Simulation summary

formula & space group & system & method & remark & total mass-weighted distortion ΔQ (-1/-2) [amu^½ Å] & max. atomic displacement, -1/-2 [Å] \\
\hline
monoclinic HfO2 & P21/c & C on O's site next to a vacancy of O, on the O site with 4 Hf neighbours at a mean 2.20 Å and the O site with 3 Hf neighbours at a mean 2.08 Å, net spin 1 μB at charge -1 and 0 μB at charge -2, in a metastable form at charge -2 & DD-r²SCAN & - & 3.28 & 0.15 \\
α-aluminium oxide & R-3c & Li replacing Al (Li_Al), total magnetic moment 1 μB for q = -1 and 0 μB for q = -2 & DFT-r2SCAN & less sure for a partly filled level & 0.59 & 0.05 \\